DFT results

| Formula | Theory | Remark | Hopping diffusion barrier E_hop along the lowest-barrier direction [eV] | Activation energy for adatom exchange with a surface atom [eV] |
|---|---|---|---|---|
| single tungsten adatom on Cu(111) whose surface layer is a quarter Co | r2SCAN+rVV10 | not checked against measurements; the adatom is metastable, as it's lower once it enters or rearranges the surface; the added element's arrangement is assumed | 1.014 | 1.042 |